DFT results

At the HSE06 hybrid DFT level, MgHgO2 (space group R-3m) shows a calculated minimum direct band gap of 3.65 eV.
At the HSE06 hybrid DFT level, Mg1 N6 Zr4 (space group C2, No. 5) shows a calculated minimum direct band gap of 2.14 eV and an E_hull (compound itself excluded from the hull) of 48 meV per atom.
At the HSE06+D3 level, BS (space group R3m) shows a calculated minimum direct band gap of 4.16 eV, a crystallographic density D_x of 2.71 g/cc and an E_hull (compound itself excluded from the hull) of 7 meV per atom.
According to HSE06 hybrid DFT, Ag2 Ge1 Hg1 S1 Te3 (space group Cm, No. 8) has a calculated minimum direct band gap of 0.75 eV.
Measurements on TlInTe2 (I4/mcm) find a band gap of 0.86 eV (indirect). At the HSE06 hybrid DFT level, TlSe-type TlInTe2 shows a calculated minimum direct band gap of 1.08 eV and a calculated electronic band gap E_g with SOC included of 0.84 eV.
At the r2SCAN meta-GGA level, B6 O12 Te1 (space group R-3, No. 148) shows a calculated minimum direct band gap of 4.69 eV.
According to HSE06 hybrid DFT, In1 Na1 Sb4 (space group F222, No. 22) has a calculated minimum direct band gap of 1.54 eV.
According to HSE06+D3, Ir1 S2 Se1 Y1 (space group Pnma, No. 62) has a calculated minimum direct band gap of 1.89 eV, a calculated electronic band gap E_g with SOC included of 1.81 eV, a crystallographic density D_x of 7.80 g/cc and an E_hull (compound itself excluded from the hull) of 31 meV per atom.
At the HSE06 hybrid DFT level, Ca1 Li4 O6 (space group P-6c2, No. 188) shows a calculated minimum direct band gap of 3.98 eV.
At the HSE06+D3 level, ordered In0.5Ga0.5Te (space group Pm, No. 6) shows a calculated minimum direct band gap of 0.88 eV, a crystallographic density D_x of 5.86 g/cc and an E_hull (compound itself excluded from the hull) of 14 meV per atom.
According to r2SCAN+U, Li4MoO5 (space group C2/c) has a calculated minimum direct band gap of 3.43 eV.
According to HSE06 hybrid DFT, BePtS2 (space group P-4m2) has a calculated minimum direct band gap of 2.30 eV.
According to HSE06 hybrid DFT, ordered CdTe0.5S0.5 (space group R3m, No. 160) has a calculated minimum direct band gap of 0.88 eV.
Experimentally, B2O3 (Cmc21) has a density of 3.11 g/cm³ (B2O3-II). At the HSE06 hybrid DFT level, beta-B2O3 (space group Cmc21, No. 36) shows a calculated minimum direct band gap of 10.89 eV, a crystallographic density D_x of 3.11 g/cc and an E_hull (compound itself excluded from the hull) of 15 meV per atom.
At the HSE06 hybrid DFT level, Cd1 Ge1 Pb2 Te4 (space group R-3m, No. 166) shows a calculated minimum direct band gap of 1.09 eV.
According to HSE06 hybrid DFT, Cl1 F3 (space group Pnma, No. 62) has a calculated minimum direct band gap of 4.90 eV.
At the HSEsol level, Bi1 In1 O3 (space group Pna21, No. 33) shows a calculated minimum direct band gap of 4.31 eV, a crystallographic density D_x of 8.99 g/cc and an E_hull (compound itself excluded from the hull) of 34 meV per atom.
At the r2SCAN+U level, alpha-VO(SO4) shows a calculated minimum direct band gap of 2.32 eV.
At the HSE06 hybrid DFT level, F7 K1 Mo1 (space group R3, No. 146) shows a calculated minimum direct band gap of 5.33 eV.
At the HSE06 hybrid DFT level, Cd2 S1 Se7 Si3 (space group Cm, No. 8) shows a calculated minimum direct band gap of 3.28 eV.
According to HSEsol, Al1 C2 Li1 N4 (space group Pbcn, No. 60) has a calculated minimum direct band gap of 4.84 eV, a crystallographic density D_x of 2.44 g/cc and an E_hull (compound itself excluded from the hull) of 19 meV per atom.
According to HSE06 hybrid DFT, Mg1 O3 Pt1 (space group R-3, No. 148) has a calculated minimum direct band gap of 4.05 eV, a calculated electronic band gap E_g with SOC included of 3.92 eV, a crystallographic density D_x of 8.32 g/cc and an E_hull (compound itself excluded from the hull) of 20 meV per atom.
In the lab, ZnS (phase not stated) shows a density of 4100 kg/m³, or 4.1 g/cm³ (Ag-activated scintillator). In the lab, ZnS (β, zincblende, F-43m) shows a band gap of 3.84 eV. According to r2SCANh, 15R-ZnS (space group R3m, No. 160) has a calculated minimum direct band gap of 3.43 eV, a crystallographic density D_x of 4.13 g/cc and an E_hull (compound itself excluded from the hull) of -618 meV per atom.
According to HSE06+D3, Ca2 I2 Te1 (space group Immm, No. 71) has a calculated minimum direct band gap of 3.28 eV, a crystallographic density D_x of 4.21 g/cc and an E_hull (compound itself excluded from the hull) of 136 meV per atom.